Simulation summary

At the r2SCAN+rVV10 level, one Cs adatom on free-standing monolayer h-BN with a four-atom hole (one N and its three neighbours) whose 6 rim atoms each carry one H (at the highest point of the minimum-energy path through the sheet) shows a deformation energy of the sheet of 1.80 eV.